Simulation summary

When TaNi2TeSe (Pnma) is calculated with r²SCAN+rVV10, the net moment is 0.00 μB per atom.
When BaCu2 (P-3m1) is calculated with r²SCAN, the calculated band gap is 0.00 eV.